First-principles data

[PBEsol+SOC] tetragonal LaPdMnGe2 (I-4m2), under 5 GPa: net magnetization = 0.71 μ_B/atom
[GGA-PBEsol] Ni2GeO4 (Fd-3m), -1% biaxial strain in the (001) plane: net magnetization = 0.57 μ_B/atom
[HSE] Mg2Mn2S3Se (R3m) (remark: not the ground state): net magnetization = 1.25 μ_B/atom
[LAK] CoNi3Pd2 (P3m1), on the lattice of CoNi3Cu2: net magnetization = 0.76 μ_B/atom